Formula	Symmetry	System	Theory	Remark	Electron affinity (EA) [eV]	measured
rhombohedral CsLiTlBi(11-20)	R3m	4.9 Å thick film	HSE12	-	2.1	-
AgCd2GaO4	I-42m	(100) surface, 10.2 Å film	LDA	-	6.5	-
Bi2SSeI2	-	substitutional bromine on the iodine site (BrI) (site 2 of 2) in a sheet, site fraction 1/12	PBEsol	doubtful	4.5	-
tetragonal ordered Cd0.8Zn0.2Te(1 0 0)	I-4	10.1 Å thick film	HSE06	-	3.8	-
GaAl4PAs4	Cm	(010) surface, 6.0 Å film	GAM	-	4.6	-
orthorhombic Zn2AlNO2(1 0 0)	Cmc21	14.2 Å thick film	PBEsol+D3(BJ)	-	3.8	-
Hf2Pt3S7Se3	-	neutral selenium vacancy (VSe) (site 1 of 3) in a sheet, 30-site supercell	PBEsol	doubtful	4.8	-
Pb3SnSSe3	Cm	(010) surface, 10.6 Å film	PBEsol	-	4.0	-
rhombohedral CuP2BiSe6	R-3	sheet, 1L nanosheet	HSE06+D3	doubtful	4.0	-
rhombohedral CaZrO3(10-11)	R-3	9.2 Å thick film	LAK	-	1.4	-
Y2O2BrI	P4mm	sheet, 1 layer	LDA	doubtful	2.9	-
hexagonal InAl2P2As(10-10)	P63mc	10.4 Å thick film	PBEsol	-	4.0	-
InSbTe3	Pnma	sheet, 3 layers	r²SCAN+rVV10+SOC	-	4.4	-
orthorhombic ZnTe(0 1 0)	Pmmn	6.6 Å thick film	BEEF-vdW	-	3.9	ZnTe (cubic, F-43m): electron affinity = 3.5 eV
trigonal Zr2TiSe6	P-31m	sheet, 1L nanosheet	LDA	-	5.5	-
monoclinic AgH3NBr(0 1 0)	P21/m	8.9 Å thick film	r²SCAN	-	2.6	-
tetragonal RbCuCl3(1 0 0)	I4/mmm	10.2 Å thick film	HISS	-	6.5	-
FrAsSe3	P21	(100) surface, 19.8 Å film	HSE06	-	2.9	-
orthorhombic Ga2AlN2P(1 0 0)	Imm2	10.2 Å thick film	GAM	-	3.6	-
orthorhombic BiAsSe(1 1 0)	Pnma	8.7 Å thick film	mBEEF	-	4.0	-
RhSbS3	-	substitutional iridium on the rhodium site (IrRh) in a sheet, site fraction 1/8	optPBE-vdW	-	4.9	-
hexagonal LiSrP(11-20)	P-6m2	10.6 Å thick film	HISS	-	2.3	-
tetragonal CdAs2(0 0 1)	P41212	15.5 Å thick film	HSE06	-	3.1	-
rhombohedral PbAt2	R-3m	sheet, 3L	PBEsol	-	4.0	-
RbNaSe	P4/nmm	(100) surface, 7.2 Å film	HSEsol	-	2.0	-
GaBNP	-	neutral nitrogen vacancy (VN) in a sheet, 32-site supercell	HSE06	doubtful	3.6	-
ordered In0.25Ga0.75Se	-	neutral selenium vacancy (VSe) (site 2 of 4) in a sheet, 32-site supercell	PBEsol	doubtful	4.6	-
monoclinic ordered Cd0.5Hg0.5Te	P21/c	sheet, 2L	r²SCAN+D3(BJ)	-	4.5	-
monoclinic Ba2Cu2HfS5(0 1 0)	C2/m	3.9 Å thick film	HSE06	-	2.4	-
tetragonal Cs4TeHI(1 0 0)	I4mm	8.5 Å thick film	HSE06	-	1.7	-
Ga2AlNAs2	Cm	(010) surface, 3.7 Å film	PBEsol	-	3.6	-
trigonal RbFeO6I(11-20)	P312	5.0 Å thick film	HSE06	-	4.9	-